{"compound": "SiO2 (amorphous)", "system": "one Kr atom, saddle-point configuration at one amorphous cell's Si7O7 ring bottleneck, nearest atom 2.19 Å from the center in the gas-free matrix, minimum penetrant–matrix distance Kr–O 2.63 Å", "method": "r2SCAN+rVV10", "remark": "a learned potential made the glass", "harmonic vibrational frequency of the guest's highest mode with the glass atoms frozen [cm⁻¹]": 190, "ω_harm of the guest (2nd highest mode, fixed host) [cm⁻¹]": 140}